We ran PBE+D3(BJ) on HfO8Si2Zr in #38 (at 6 GPa) and found that its hole eff. mass (directional harmonic avg.) is 1.276 mₑ.
When CCsN in #38 is calculated with DFT (PBEsol), the hole eff. mass (directional harmonic avg.) is 1.804 mₑ.
When Mg5O6Zn in #157 is calculated with DFT (PBE), the hole eff. mass (directional harmonic avg.) is 1.113 mₑ.
We ran PBE+D3(BJ) on Mo3S8W in #187 (-1.5% uniaxial strain along [11-20]) and found that its hole eff. mass (directional harmonic avg.) is 0.747 mₑ, its E(ε) − E(0) is 2.982 meV/atom and its axial stress under uniaxial loading (tensile positive) is -3.557 GPa.
When O4SiSn in #4 (+3% biaxial strain in the (001) plane, other dimensions held) is calculated with DFT (PBE) (remark: doubtful), the hole eff. mass (directional harmonic avg.) is 3.972 mₑ.
We ran optB88-vdW on BaO9Sr2Zr3 in #123 (remark: doubtful) and found that its hole eff. mass (directional harmonic avg.) is 1.296 mₑ.
When Sr2ZnP2 in Ibam is calculated with mBJ, the hole eff. mass (directional harmonic avg.) is 0.512 mₑ.
We ran GLLB-SC on a sheet of In4TeSeS2 (-2% uniaxial strain in its plane, at right angles to a shortest lattice vector) and found that its hole eff. mass (directional harmonic avg.) is 0.299 mₑ.